Computed values

We ran ωB97X-D3(BJ) on the reactant complex of the gas-phase ligand exchange Ni(Me-amd)2 + BH3 → NiH(Me-amd) + BH2N(C(CH3)(NCH3))(CH3) (singlet; Me-amd: N,N'-dimethylacetamidinate) (remark: spin-contaminated) and found that its entropy at 298 K and 1 bar relative to the separated reactants is -160.7 J/(mol K) and its total Hirshfeld charge on the first reactant's atoms is 0.43 e.
We ran r²SCAN on HSE06 geometries on gallium-site lithium (Li_Ga) in monoclinic Ga2O3 (charge 0, spin 1, on the Ga site with 4 O at a mean 1.84 Å, about C1 symmetry, nucleus: Ga with 6 O at 1.92 to 2.08 Å, 4.41 Å from the atom with the most spin) and found that its quadrupole coupling eQVzz/h of ⁶⁹Ga is -8.41 MHz and its net spin on the atom (in its Voronoi cell) is -0.007 electrons.
When the reaction S-S + HBr → S-Br + H-S of one molecule with one S-S bond in a-GeS2 (at one 2.06 Å bond picked as typical, with the attacked S bonded to 1 S and 1 Ge, and the leaving S to 1 S and 1 Ge at an angle of 102° to the bond) is calculated with r²SCAN+rVV10 (remark: a learned potential made the glass), the zero-point correction to the energy of the molecule beside the bond before it reacts (relative to the free gas and the empty glass) is 0.02 eV and the zero-point correction to the reaction energy (from the free gas and the empty glass) is 0.06 eV.
When randomly distributed substitutional Nb on W sites in W in Im-3m (12.0 per 100 lattice sites, atoms at rest, averaged over directions) is calculated with LDA + Kubo-Greenwood on PBEsol geometries (remark: the extrapolation to zero broadening is over 20% unsure; spin-orbit coupling, which is left out, would probably raise it), the residual resistivity is 3.1 μΩ cm and the residual resistivity per defect concentration is 0.26 μΩ cm per % of sites.
When the removal of one surface atom as Pd(g) on bare Pd(111) following oxygen adsorption, 5.1 × 10¹⁴ cm⁻² O added (0.79 nm² cell) is calculated with RPBE//r²SCAN+rVV10 (remark: not checked against measurements; a rebuilt layer, which a real surface needn't reach; an upper bound; its electronic state is in doubt; r2SCAN+rVV10's magnetism here may be an artefact), the removal energy (at the easiest site found, with any ligands taken from the surface) is 3.52 eV.
When tin-site cadmium (Cd_Sn) in rutile SnO2 in P4_2/mnm (net spin 2 μB at charge 0 and 1 μB at charge -1) is calculated with HSE06 hybrid DFT (remark: such values missed their lab check), the relaxation energy (charge 0, from the geometry of charge -1) is 0.58 eV, the Huang Rhys factor (charge 0, from the geometry of charge -1) is 11, the effective phonon energy (charge 0, along the 0/-1 configuration coordinate) is 38 meV, the relaxation energy (charge -1, from the geometry of charge 0) is 0.61 eV, the Huang Rhys factor (charge -1, from the geometry of charge 0) is 11 and the effective phonon energy (charge -1, along the 0/-1 configuration coordinate) is 41 meV.
We ran r2SCAN meta-GGA on the (20-25)[1-210] symmetric tilt grain boundary in hcp Ti (remark: r2SCAN puts another bulk phase lower; may depend on the cell's size) and found that its radius of the largest interstitial hole, to the nearest nucleus is 2.26 Å.
When adsorption structure of HfI4 on bare, non-hydroxylated m-HfO2(-111) (coverage 0.76 per nm², intact) is calculated with r²SCAN+rVV10, the deformation energy of the surface is 2.77 eV, the deformation energy of the adsorbate is 2.66 eV, the interaction energy of the deformed adsorbate and surface is -9.32 eV, the nonlocal dispersion term of the adsorption energy is -0.91 eV, the zero-point energy change on adsorption is 0.02 eV and the highest harmonic wavenumber of the adsorbate is 205 cm-1.
We ran LAK on r²SCAN geometries on an O vacancy with one H 2.8 Å away (charge 0; as H on metal; the missing O was bonded to 2 In and 1 Ga; the metals nearest to the vacant site are Ga at 1.8 Å, Ga at 2.3 Å, In at 2.4 Å, Zn at 2.5 Å and In at 2.9 Å) in a-InGaZnO (In:Ga:Zn = 4:2:3) (remark: not checked against measurements; a learned potential made the glass; it may ionize in a larger cell; this form is never the stable one in HSE06) and found that its standard deviation of the whole ESR pattern from In, Ga and H hyperfine splittings is 109.4 mT, its standard deviation of the whole ESR pattern from In, Ga and H hyperfine splittings (without the nucleus that adds most) is 16.4 mT and its participation ratio of the spin (as a share of a cell of about 170 atoms) is 0.030.
We ran rev-vdW-DF2 on the splitting of Al(CH2CHCH2)(C2H5)2* into Al(CH2CHCH2)(C2H5)* and C2H5* on the NiAl(100) surface with aluminum as the outermost layer and found that its Al-C distance in the transition state (breaking bond) is 3.55 Å, its magnitude of the transition state's imaginary frequency (rigid slab) is 124 cm-1 and its zero-point correction to the forward barrier is -0.05 eV.
When an O atom (bonded to 1 In, 1 Ga and 1 Zn; 3.36 Å from the defect) at an O vacancy (charge 0; the missing O was bonded to 1 In and 2 Ga; nearest metals In at 1.6 Å, Ga at 1.7 Å, Ga at 2.2 Å, Zn at 3.4 Å and Zn at 3.5 Å) in amorphous In-Ga-Zn oxide (In:Ga:Zn = 2:1:1) is calculated with HSE06 on r²SCAN geometries (remark: such values missed their lab check; a learned potential made the glass), the quadrupole coupling C_Q of ¹⁷O is 6.09 MHz.
When substitutional tungsten (W_C) in cubic diamond (C) (net spin 0 μB at charge +2 and 1 μB at charge +1) is calculated with r2SCAN meta-GGA (remark: one charge would lose its carrier to a band; such values missed their lab check), the emission width at 0 K (electron capture at charge +2) is 0.16 eV.
We ran PBEsol on r²SCAN geometries on chromium diffusion via vacancies in IrAl in Pm-3m (on Al's site, paired with a vacancy of Al) (remark: not checked against measurements) and found that its solute-vacancy binding energy (positive if they attract) is -0.06 eV.
When an unsupported (100) film with a thickness of 1.13 nm, made of HfN in Fm-3m (5 atomic layers, 300 K, current along [011]) is calculated with r2SCAN meta-GGA (remark: not checked against measurements), the ballistic conductance per width is 13.8 G₀/nm, the ballistic conductance per cross-sectional area is 0.949 ×10¹⁵ S/m², the ratio to the bulk's ballistic conductance per area is 0.822 and the ratio to the bulk's conductivity (at the same constant relaxation time) is 0.691.
When a Zn atom (bonded to 4 O at 1.88 to 1.97 Å) in non-crystalline In-Zn oxide of metal composition In:Zn = 1:1 (defect-free, quenched sample 7) is calculated with LAK on r²SCAN geometries (remark: such values missed their lab check; a learned potential made the glass), the quadrupole coupling C_Q of ⁶⁷Zn is 21.8 MHz.
When the reaction O-H* + O-AlBr2* → (O)2AlBr* + HBr (later ligand exchange; following O-H* + AlBr3 → O-AlBr2* + HBr; the grafted Al is bonded to one O and one OH of the surface) on amorphous SiO2 with 4.1 OH per nm² (1.45 nm² cell) is calculated with transition-state theory on ωB97M-V//r²SCAN+rVV10 (remark: r2SCAN+rVV10 missed its lab check on barriers; one patch of a glass that a learned potential made; the products lie above the transition state), the log10 of the rate constant of crossing the barrier in s⁻¹ (100 °C) is -3.8, the log10 of the rate constant of crossing the barrier in s⁻¹ (200 °C) is -0.1, the log10 of the rate constant of crossing the barrier in s⁻¹ (300 °C) is 2.3 and the log10 of the rate constant of crossing the barrier in s⁻¹ (400 °C) is 3.9.